Computed values

1. AuSb$_2$ [Pnnm]: r2SCAN+rVV10 unscreened Drude ħω_p 5.31 eV, minimum unscreened plasma energy over polarizations 4.62 eV, lowest volume plasmon energy E$_p$ 15.52 eV, quasi-static Q$_{LSPR}$ (−ε$_1$/ε$_2$) at 633 nm 0.10, solar absorptance of an opaque sample 37 %, T$_{vis}$ of a 10 nm film 14 %
2. YLaSb [I4/mmm]: r2SCAN+rVV10 unscreened Drude ħω_p 3.48 eV, minimum unscreened plasma energy over polarizations 2.00 eV, lowest volume plasmon energy E$_p$ 13.03 eV, solar absorptance of an opaque sample 49 %, T$_{vis}$ of a 10 nm film 36 %, bandwidth of hyperbolic dispersion 0.00 eV
3. Ca5PdPt4 [P4/mmm]: r2SCAN meta-GGA unscreened Drude ħω_p 3.61 eV, minimum unscreened plasma energy over polarizations 3.39 eV, lowest volume plasmon energy E$_p$ 10.37 eV, quasi-static Q$_{LSPR}$ (−ε$_1$/ε$_2$) at 633 nm 1.2, solar absorptance of an opaque sample 32 %, T$_{vis}$ of a 10 nm film 37 %
4. Y$_6$As$_2$PSe$_3$ [C2/m]: r2SCAN meta-GGA unscreened Drude ħω_p 4.06 eV, minimum unscreened plasma energy over polarizations 3.54 eV, lowest volume plasmon energy E$_p$ 1.74 eV, transparency window width above the plasmon energy 0.39 eV, solar absorptance of an opaque sample 54 %, T$_{vis}$ of a 10 nm film 77 %